When a rearranged, initially bare monoclinic HfO2(001) surface at an adsorbed HBr coverage of 11.4 nm⁻² (simulation cell with a 1.05 nm² cross-section parallel to the surface) is calculated with r2SCAN+rVV10 (remark: a rebuilt layer, which a real surface needn't reach; from a provisional projection), the mean ICOHP of the intact back bonds to O before the modification (surface Hf bonded to 1 Br of the added atoms) is -5.18 eV and the mean ICOHP of the intact back bonds to O after the modification (surface Hf bonded to 1 Br of the added atoms) is -4.77 eV.

When an unsupported Ø 0.99 nm nanowire with [110] axial orientation, made of cubic cobalt (Co) (Fm-3m) (18 atoms per unit cell, T = 300 K, transport along the wire axis) is calculated with PBEsol (remark: not checked against measurements; a lower magnetic state may have been missed), the ballistic conductance is 13.7 G₀, the ballistic conductance per cross-sectional area is 1.39 ×10¹⁵ S/m², the ratio to the bulk's ballistic conductance per area is 0.835, the ratio to the bulk's conductivity (at the same constant relaxation time) is 0.879 and the share of the ballistic conductance in the majority spin channel is 44 %.

When the etch step (*C)SiF3 + HF(g) → *CH + SiF4(g) (HF breaking the last Si-C back bond; once the site has reacted with 2 HF) on 4H-SiC(0001) surface with each topmost Si atom terminated by one H atom (computational cell spanning 0.98 nm² in the surface plane) is calculated with r2SCAN+rVV10 (remark: on the hexagonally stacked one of this polytype's two terraces; other bonds change too; the saddle covers only a later part of the step), the change in the cell's outward dipole (at the transition state, from the surface before the step) is -0.63 e Å.

When Ti_Sc at the Al3Sc(111)//Ru(0001) CSL interface (interfacial solute density of one atom per 0.87 nm², 3:13 surface cells in coincidence at 16.1°, ruthenium layer strained by 2.7% and 2.7%) is calculated with r2SCAN (remark: not checked against measurements; an idealized interface, with no sites tried inside the Ru; the conductor would break within itself first), the free-surface segregation energy from a substitutional site in bulk Al3Sc (negative if bound) (solute on the Ru fracture surface) is 1.45 eV.

We ran r2SCAN on the Al_Zn–Cu_Zn center in zinc oxide (ZnO) (charge 0, C1 symmetry, local vibrational mode: the 6th highest of 7, in a phonon gap) (remark: the structure may be metastable in r2SCAN) and found that its share of the mode's kinetic energy (on the defect's Al) is 0.30, its share of the mode's kinetic energy (on an O 1.79 Å from the defect's Al) is 0.17, its share of the mode's kinetic energy (on an O 1.80 Å from the defect's Al, the higher in share of 2 such) is 0.13, its share of the mode's kinetic energy (on a nearby Zn, the higher in share of 2 such) is 0.07, its share of the mode's kinetic energy (on a nearby Zn, the lower in share of 2 such) is 0.06 and its share of the mode's kinetic energy (on an O 1.80 Å from the defect's Al, the lower in share of 2 such) is 0.06.

We ran HSE06 on In on Al's site near the interface of Al2O3 on As-terminated In0.5Ga0.5As(001) (located 0.4 Å into the amorphous Al2O3 film from interface 1, the upper As-terminated (001) In0.5Ga0.5As surface, bonded to 4 O atoms) (remark: one site in one model; a metastable level; includes a wider rearrangement of the stack; not converged with the cell's size; this method missed its lab check) and found that its transition level above valence band of In0.5Ga0.5As (-1/-2) is 0.13 eV, its transition level below conduction band of In0.5Ga0.5As (-1/-2) is 0.39 eV, its transition level above valence band of amorphous Al2O3 (-1/-2) is 4.19 eV and its transition level below conduction band of amorphous Al2O3 (-1/-2) is 1.25 eV.

When the Ca_Ga–Si_Ga center in gallium nitride (GaN) (charge +1, spin 1/2, about C1 symmetry, nucleus: Ga with 4 N at 1.93 to 1.96 Å, 1.96 Å from the atom with the most spin) is calculated with DD-PBE0 on HSE06 geometries, the quadrupole coupling eQVzz/h of ⁶⁹Ga is 21.0 MHz and the net spin on the atom (in its Voronoi cell) is -0.007 electrons.

When the point defect Ti_La in hexagonal lanthanum oxide (P-3m1) (charge +2, spin 1/2, about Cs symmetry, nucleus: Ti with 4 O at 1.82 to 1.84 Å, part of the defect, 3.32 Å from the atom with the most spin) is calculated with HSE06 (remark: transition-metal guests' couplings missed their lab check), the principal ⁴⁷Ti hyperfine value (smallest in size) is 0.58 MHz, the principal ⁴⁷Ti hyperfine value (middle in size) is 0.84 MHz, the principal ⁴⁷Ti hyperfine value (largest in size) is 0.88 MHz and the core-polarization part of the isotropic ⁴⁷Ti hyperfine coupling is -0.34 MHz.

When the reaction Ir(Me-amd)(CO)2* → Ir(Me-amd)(CO)* + CO* on Ir(111) precovered with 7.4 O per nm² (1.61 nm² cell, Me-amd: N,N'-dimethylacetamidinate) is calculated with RPBE//rev-vdW-DF2 (remark: the barrier may be too high, as the path starts above the reactants' lowest state; the reactant is unbound in this method, so this means little), the activation barrier from the adsorbed reactant is 0.66 eV.

We ran rev-vdW-DF2//r2SCAN+rVV10 on the reaction N-H* + SbCl3 → N-SbCl2* + HCl (first ligand exchange) on β-Si3N4(0001) terminated with 6.0 NH2 and 6.0 NH groups per nm² (cell cross-section 1.50 nm² parallel to the surface) (remark: not checked against measurements) and found that its adsorption energy before reaction (negative if bound) is -1.18 eV, its reaction energy (from the separated reactants to the separated products) is 0.42 eV and its reaction energy (from the separated reactants to the separated products, at the best site found) is 0.26 eV.

When vacancy-assisted Mn migration in cubic ruthenium monosilicide (RuSi) (Pm-3m) (replacing ruthenium, with a ruthenium-site vacancy as its partner) is calculated with r2SCAN (remark: this method missed its lab check; an upper bound; sensitive to the numerical settings), the activation energy of diffusion at a fixed vacancy concentration is 3.96 eV.

We ran PBEsol (partly with r2SCAN force constants) + T-matrix on S on O's site in beta-Ga2O3 (C2/m) (threefold (two octahedral Ga neighbors) O site, charge +2, S relaxed off the site) (remark: not checked against measurements; the defect's scattering is probably a little low; a charged defect's resonance can depend on the cell's size) and found that its lowest resonant phonon-scattering frequency (sharp or broad, from the scattering phase shifts) is 2.6 THz.

We ran HSE06 on the B_C–C_i center in diamond (carbon) (charge 0, spin 1/2, about Cs symmetry, nucleus: C with 4 C at 1.44 to 1.58 Å, 2.2 Å from the atom with the most spin, mean of 2 alike) and found that its principal ¹³C hyperfine value (smallest in size) is 63.7 MHz, its principal ¹³C hyperfine value (middle in size) is 65.0 MHz, its principal ¹³C hyperfine value (largest in size) is 83.2 MHz and its core-polarization part of the isotropic ¹³C hyperfine coupling is -4.94 MHz.

When the Ga_As–Si_As center in gallium arsenide (GaAs) (charge state -1, Cs symmetry) is calculated with PBEsol at r2SCAN's lattice (remark: the structure may be metastable in r2SCAN), the mean distance from Si to 4 Ga neighbours (for the defect's Si, 64-site cell, one k-point) is 2.411 Å.

When SiI2(ads) → SiI(ads) + I(ads) on CoSi2(110) with mixed Co/Si termination is calculated with r2SCAN+rVV10//rev-vdW-DF2 (remark: the same calculation in rev-vdW-DF2 missed its lab check; an adsorbate has partly split), the activation barrier from the adsorbed reactant is 0.16 eV.

When the N_O–Sc_Hf center in ordered Hf0.5Zr0.5O2 (Pc) (polar orthorhombic phase, Hf and Zr in alternate (001) planes, charge +3, at a 3-fold site of O, C1 symmetry, local vibrational mode: the 2nd highest of 2, an asymmetric O-N-O stretch) is calculated with r2SCAN (remark: its lab check passed, but had no case like this), the isotope shift of the harmonic wavenumber (¹⁵N in place of ¹⁴N at the defect's N) is -17.7 cm-1.

When the etch step (*O)3Si(OH) + HF(g) + HF(g) → (*O)3SiF + HF(g) + H2O(g) (HF replacing OH, with a second HF as the proton's relay) on a-SiO2 with 2.1 OSiMe3/nm² and 2.1 OH/nm² (four-coordinate Si site, Si-O = 1.60/1.61/1.62/1.65 Å in the initial state, 1.62 Å bond dissociates, 1.45 nm² periodic cell) is calculated with HSE06-D3(BJ)//r2SCAN+rVV10 with a CCSD(T) cluster correction (remark: not checked against measurements; one patch of a glass that a learned potential made; one site of one small amorphous model), the co-adsorption energy of both molecules before reaction (negative if bound) is -0.94 eV, the reaction energy (from the separated reactants to the separated products) is -0.09 eV, the reaction energy (from the separated reactants to the adsorbed products, before desorption) is -0.86 eV and the desorption energy of both gaseous products is 0.77 eV.

When Rh(acac)(CO)/Rh(100) (acac: acetylacetonate) is calculated with rev-vdW-DF2, the Rh-C bond length within the adsorbate is 1.96 Å.

When hydrolysis of B-N in B(NH2)2-NHB(NH2)2 (boron nitride cluster model) by H2O, H3PO4-assisted, in aqueous solution (3 extra explicit H2O, [etchant] = 1 M, associative pathway) is calculated with r2SCAN-D4/SMD//B3LYP-D4 (remark: this method missed its lab check; probably overstates the barrier, as another protonated group would leave first), the Gibbs energy barrier at 25 °C (largest rise from the reactants or any minimum reached first) is 60.1 kJ/mol and the log10 of the Eyring rate per bond in s⁻¹ (25 °C, 1 mol/L of etchant) is 2.3.

When the reaction Ru(C2H5)Cp(CO)* → Ru(C2H5)(Cp)* + CO* on Ru(10-15) is calculated with rev-vdW-DF2, the magnitude of the transition state's imaginary frequency (rigid slab) is 203 cm-1 and the zero-point correction to the forward barrier is -0.01 eV.

When InAlP2 (P-4m2) with Cd on 6.25% of the Al sites (6.8×10²⁰ cm⁻³) (ordered alloy, periodic array of neutral dopants, at the undoped r2SCAN lattice, no spin-orbit coupling) is calculated with r2SCAN (remark: not checked against measurements), the shift of the valence band edge on doping (aligned at the host's cores) is 0.073 eV, the spectral weight kept by the valence band edge is 94 %, the share of the valence band edge on Cd is 1.9 %, the shift of the conduction band edge on doping (aligned at the host's cores) is 0.062 eV, the spectral weight kept by the conduction band edge is 97 % and the share of the conduction band edge on Cd is 1.1 %.

We ran HSE06 on a Si dangling bond back-bonded to three O atoms near the interface of SiO2 on Si0.5Ge0.5(001) strained to Si (3.6 Å into the amorphous SiO2 from interface 2, total charge 0, reaction: Si-H + HCl → Si-Cl + H2) (remark: one path at one site in one model; not checked against measurements) and found that its energy of the initial state relative to the neutral passivated site alone and HCl in the gas is 0.11 eV, its energy of the transition state relative to the neutral passivated site alone and HCl in the gas is 1.78 eV and its reaction energy from separated reactants to separated products is -0.67 eV.

When a free-standing (112) nanofilm (thickness 1.83 nm) of tetragonal diplatinum silicide (Pt2Si) (I4/mmm) (thickness of 9 atomic planes) is calculated with RPBE on rescaled r2SCAN geometries (remark: not checked against measurements), the excess energy over the bulk crystal (0 K) is 0.126 eV/atom and the excess energy per nominal surface area (0 K) is 1.17 J/m².

When Y at an Cu site in a-Cu50Ta50 (averaged over sites) is calculated with r2SCAN (remark: this method missed its lab check; a learned potential made the glass; only 1 site gave a value; sites were chosen for an easy hop of the host's atom), the activation energy of the vacancy hop relative to Cu's own (barrier difference less binding) is -0.63 eV.

We ran rev-vdW-DF2 on MoO2Br adsorbed on Mo/Si-terminated tetragonal MoSi2(110) and found that its zero-point energy change on adsorption is 0.02 eV, its net Bader charge on the adsorbate is -1.20 e, its work function change on adsorption (one adsorbate per 1.25 nm²) is 0.38 eV and its highest harmonic wavenumber of the adsorbate is 691 cm-1.

When substitutional Cu at the Ni site 1.4 Å below the Al-terminated NiAl(100) surface is calculated with BEEF-vdW on rescaled rev-vdW-DF2 geometries (remark: the same calculation in rev-vdW-DF2 missed its lab check on pure metals; the clean slab may be magnetic), the substitution energy (Cu taken from solid Cu, Ni returned to ferromagnetic solid Ni) is 0.90 eV.

When thermal ALD of NiSi on Ni/Si-terminated NiSi(010) (axes b < a < c) from NiCl2, then Si2H6 (doses: 10 Pa for 2 s then 100 Pa for 10 s, with 5 s purges) is calculated with a mean-field microkinetic model on rev-vdW-DF2 (worse than guessing on published processes) (remark: this model missed its lab check; growth may be false or begin too cold, as the functionals may put it too far downhill; growth from the precursor alone may be false; some by-products' volatility is assumed; saturation is unsure, as dense layers rebuild the surface; self-limited growth, off the film's composition; the amount may depend on the film's assumed reach; growth may be false, as a reactant would probably just condense), the net Ni growth per cycle (100 °C) is 24 atoms/nm², the net Si growth per cycle (100 °C) is 48 atoms/nm², the net Ni growth per cycle (200 °C) is 25 atoms/nm² and the net Si growth per cycle (200 °C) is 51 atoms/nm².

We ran PBEsol on tetragonal titanium trialuminide (TiAl3) (I4/mmm) (D0₂₂, uniaxial tension along [110], other stresses relaxed) (remark: not checked against measurements) and found that its engineering tensile strain at the peak stress is 17.5 %.

We ran r2SCAN+rVV10 on the band of the Ge-H stretch of GeH bonded to three Si (one mode per cell) at the reacting site before the step H* + H* → H2(g) (at an adatom and the nearest rest atom (Si-H and Ge-H)) on otherwise clean Si(111)-2×2 with adatoms (cell covering 1.5 square nanometres) (remark: not checked against measurements) and found that its infrared intensity (per cell, field normal to the surface) is 12 km/mol.

We ran rev-vdW-DF2//r2SCAN+rVV10 on the reaction C5H5* → C5H4* + H* (ligand's decomposition on a metal; following CpH → C5H5* + H) on bare Ta(110) (1.23 nm² cell) and found that its activation barrier is 0.81 eV and its reverse barrier is 1.24 eV.

We ran HSE06 on r2SCAN geometries on an In atom (bonded to 6 O; 3.50 Å from the defect) at an O vacancy (charge 0; the missing O was bonded to 4 In; nearest metals In at 1.8 Å, In at 2.0 Å, In at 2.4 Å, In at 2.6 Å and In at 3.3 Å) in non-crystalline In-Ga oxide of metal composition In:Ga = 3:1 (remark: such values missed their lab check, which had only other elements; a learned potential made the glass; it may ionize in a larger cell) and found that its quadrupole coupling C_Q of ¹¹⁵In is -154 MHz.

We ran RPBE on boundary diffusion of O along the commensurate (coincidence) Ir(111)/3C-SiC(111) interface, Si termination (near-coincidence 4:3 cell, rotated through 30°, SiC layer under 1.9% and 1.9% in-plane strain) (remark: the same calculation in r2SCAN missed its lab check; an idealized interface) and found that its segregation energy from its most stable site in bulk Ir (negative if bound) is -2.37 eV.